Computed values

When an O vacancy plus added NH near the interface between amorphous HfO2 and the amorphous InGaZn4O7 beneath it (0.2 Å into the amorphous HfO2 from interface 1) is calculated with DFT-r2SCAN (remark: one site in one model; shallow levels aren't counted; the passivant doesn't stay bonded at the defect; includes a wider rearrangement of the stack), the stable charge state at the VBM of amorphous InGaZn4O7 is 4 e and the q at EF = E_CBM of amorphous InGaZn4O7 is 0.00 e.
When substitutional Ti on an Zn site with added H near the amorphous Al2O3/amorphous InGaZn4O7 interface (2.3 Å into the amorphous InGaZn4O7 from interface 1) is calculated with HISS (remark: one site in one model; shallow levels aren't counted; includes a wider rearrangement of the stack; a lower state of another sort isn't counted), the stable charge state at the VBM of amorphous InGaZn4O7 is 3 e and the q at EF = E_CBM of amorphous InGaZn4O7 is 1 e.